ScTi2N2 in R-3m by r²SCAN+rVV10 -> volume 12 Å3/atom
β-cuprous thiocyanate in P6_3mc by r²SCAN -> net magnetic moment μ 0.0 μ_B/atom
CaSiN in P-3m1, ion: Cu, by: interstitial, directions: 1 by a learned potential (on structures that it relaxed and DFT didn't) -> MLIP migration barrier of interstitial Cu along the lowest-energy path 1.93 eV
Bi3SbS6 in P21/m by r²SCAN+rVV10 -> net magnetic moment μ 0.0 μ_B/atom